A defect pair of a vacant oxygen site and a tin substitutional on hafnium in monoclinic hafnium(IV) oxide in #14 (charge -1, spin 1/2, on the O site with 3 Hf at a mean 2.08 Å, about C1 symmetry, nucleus: Hf with 6 O at 2.03 to 2.24 Å, 3.0 Å from the atom with the most spin) was studied in HSE06 (remark: the isotropic part lacks core polarization), where its isotropic ¹⁷⁷Hf hyperfine coupling a equals 52.1 MHz and its axial ¹⁷⁷Hf hyperfine coupling b (A∥ = a + 2b) equals 7.68 MHz.